Within r2SCAN, Mg2MnN2 [C2/m] is found to have a number of electrons in occupied 3d states per Mn atom of 5.3, a centre of gravity of the occupied Mn 3d states with respect to the top of the valence band of -3.00 eV, a number of electrons in occupied 2p states per N atom of 4.8 and a centre of gravity of the occupied N 2p states with respect to the top of the valence band of -3.39 eV.
Within r²SCAN+rVV10, K2LaYTe4 [P2/m] is found to have a number of electrons in occupied 3p states per K atom of 6.0, a centre of gravity of the occupied K 3p states with respect to the top of the valence band of -13.57 eV, a number of electrons in occupied 5d states per La atom of 1.8, a number of electrons in occupied 4f states per La atom of 0.2, a centre of gravity of the occupied La 4f states with respect to the top of the valence band of -0.85 eV and a number of electrons in occupied 4d states per Y atom of 1.8.
Sr2Ga7Ge [P-4m2] was studied in r2SCAN, where its number of electrons in occupied 4p states per Ge atom equals 2.7 and its band center ε_4p − E_F of occupied Ge states equals -3.61 eV.
La8Co4Ag [C2/m] was studied in r2SCAN, where its number of electrons in occupied 5d states per La atom equals 2.3, its band center ε_5d − E_F of occupied La states equals -1.51 eV, its number of electrons in occupied 4f states per La atom equals 0.2, its band center ε_4f − E_F of occupied La states equals -1.47 eV, its number of electrons in occupied 3d states per Co atom equals 7.9 and its band center ε_3d − E_F of occupied Co states equals -1.64 eV.